Calculated properties

The reaction OH(surface) + HBr(g) → Br(surface) + H2O(g) on GaN(0001) having three Ga–OH and one Ga–H2O per four top-layer Ga atoms, with 1.0 Ga–OH per nm² then converted to Ga–Br (1.05 nm² supercell) was studied in RPBE//r2SCAN+rVV10 (remark: not checked against measurements; the polar slab has an unscreened field; the starting surface has a lower form), where its integral reaction energy at this coverage, averaged from zero coverage equals -0.50 eV. Within rev-vdW-DF2//r2SCAN+rVV10, the reaction Cl(g) → Cl(surface) on initially bare Si(100), with buckled dimers (p(2×2)), after adsorbing 5.1 Cl per nm² (1.18 nm² cell) (remark: r2SCAN+rVV10 missed its lab check on metals) is found to have an integral reaction energy at this coverage, averaged from zero coverage of -4.02 eV. Within RPBE//r2SCAN+rVV10, the reaction HBr(g) → HBr(surface, split or whole) on initially bare wurtzite ZnO(10-10) slab with 4.5 adsorbed HBr per nm² (1.34 nm² supercell) (remark: not checked against measurements) is found to have an integral reaction energy at this coverage, averaged from zero coverage of -1.81 eV and an incremental reaction energy, averaged from 3.0 per nm² up to this coverage of -1.61 eV. Within r2SCAN+rVV10, the reaction OH(surface) + 1/2 Cl2(g) → Cl(surface) + 1/2 O2(g) + 1/2 H2(g) on hydroxylated bixbyite Y2O3(111) with a bridging OH coverage of 3.1 per nm², in which 3.1 OH per nm² have been replaced by Cl (1.94 nm² supercell) (remark: not checked against measurements) is found to have an integral reaction energy at this coverage, averaged from zero coverage of 0.79 eV. Within r2SCAN+rVV10, the reaction OH(surface) + HCl(g) → Cl(surface) + H2O(g) on α-cristobalite SiO2(101) with 4.9 single silanols per nm², after replacing 4.9 OH per nm² by Cl (1.63 nm² supercell) (remark: not checked against measurements) is found to have an integral reaction energy at this coverage, averaged from zero coverage of 0.19 eV and an incremental reaction energy, averaged from 3.7 per nm² up to this coverage of 0.21 eV. The reaction Cl(g) → Cl(surface) on Cl adsorbed on clean Cu(111), coverage 9.1 nm⁻² (0.66 nm² supercell) was studied in rev-vdW-DF2//r2SCAN+rVV10 (remark: r2SCAN+rVV10 missed its lab check), where its integral reaction energy at this coverage, averaged from zero coverage equals -3.00 eV. Within rev-vdW-DF2//r2SCAN+rVV10, the reaction HF(g) → HF(surface, split or whole) on reorganized amorphous Al2O3 surface with fluorine after HF adsorption to a coverage of 3.6 nm⁻² (1.11 nm² supercell) (remark: not checked against measurements; a rebuilt layer, which a real surface needn't reach; one patch of a glass that a learned potential made) is found to have an integral reaction energy at this coverage, averaged from zero coverage of -1.26 eV and an incremental reaction energy, averaged from 1.8 per nm² up to this coverage of -1.09 eV. Within RPBE//r2SCAN+rVV10, the reaction Cl(g) → Cl(surface) on Cl adsorbed on clean Mo(110), coverage 3.6 nm⁻² (0.84 nm² supercell) (remark: r2SCAN+rVV10 missed its lab check) is found to have an integral reaction energy at this coverage, averaged from zero coverage of -3.85 eV. Within r2SCAN+rVV10, the reaction 1/2 Cl2(g) → Cl(surface) on Cl adsorbed on clean Al(110), coverage 8.9 nm⁻² (0.90 nm² supercell) (remark: this method missed its lab check; a rebuilt layer, which a real surface needn't reach) is found to have an integral reaction energy at this coverage, averaged from zero coverage of -2.47 eV and an incremental reaction energy, averaged from 6.7 per nm² up to this coverage of -2.41 eV. Within HSE06//r2SCAN+rVV10, the reaction HCl(g) → HCl(surface, split or whole) on hydroxylated monoclinic HfO2(001), with 7.6 bridging OH per nm², after adsorbing 7.6 HCl per nm² (1.05 nm² cell) (remark: not checked against measurements) is found to have an integral reaction energy at this coverage, averaged from zero coverage of -0.71 eV and an incremental reaction energy, averaged from 5.7 per nm² up to this coverage of -0.17 eV. The reaction 1/2 O2(g) → O(surface) on bare buckled-dimer Ge(100), p(2×2) cell, following oxygen adsorption to 12.5 × 10¹⁴ cm⁻² (1.28 nm² supercell) was studied in rev-vdW-DF2//r2SCAN+rVV10 (remark: r2SCAN+rVV10 missed its lab check on metals; a rebuilt layer, which a real surface needn't reach), where its integral reaction energy at this coverage, averaged from zero coverage equals -2.64 eV and its incremental reaction energy, averaged from 9.4 per nm² up to this coverage equals -2.46 eV. Within HSE06//r2SCAN+rVV10, the reaction OH(surface) + 1/2 F2(g) → F(surface) + 1/2 O2(g) + 1/2 H2(g) on hydroxylated anatase TiO2(001), with 4.7 terminal OH per nm², after replacing 3.1 OH per nm² by F (1.28 nm² cell) (remark: not checked against measurements; a rebuilt layer, which a real surface needn't reach) is found to have an integral reaction energy at this coverage, averaged from zero coverage of -0.71 eV.